[r2SCAN+rVV10 with HSE06 band edges] tin monosulfide (100) on a ceria (111) substrate: E_v(SnS) - E_v(CeO₂) = 2.45 eV